First-principles data

According to r2SCAN+rVV10, an F atom (bonded to C; one of 6 alike) of intact adsorbed hexafluoroacetylacetone (enol) on hydroxylated ($\bar{1}$11) surface of monoclinic HfO$_{2}$ (2.3 terminal OH/nm², 2.3 bridging OH/nm², 2.3 H$_{2}$O/nm²) (coverage 0.76 × 10¹⁴ cm⁻²) (remark: at best metastable, as a reacted form is lower; a bond of the surface opens) has a bond length F-C of 1.34 Å and a height above the adsorbate-free surface's top heavy atom of 1.4 Å.